Computed values

According to an optimally tuned hybrid with spin-orbit coupling, ZnBeTe2 (I-42d, #122) has a calculated bandgap of 2.87 eV.
According to HSE, SrYScTe4 (P2/m, #10) has a calculated bandgap of 1.02 eV.